DFT results

Formula & System & Theory & Remark & TS energy referenced to the separated reactants, neutral site and gas-phase HF [eV] \\
\hline
normal Si–O bond close to the interface of HfO$_2$/SiO$_2$ on Si(110) & 1.0 Å into the amorphous SiO2 from interface 1, the upper (110) face of Si against SiO2, total charge 0, reaction: among the atoms of Si-O + HF, a step that breaks O-H and F-H and forms O-H, Si-F, O-Hf and Si-F & HISS & one path at one site in one model; a more direct path may be much lower; an end point may not be fully relaxed; not checked against measurements & 0.99 \\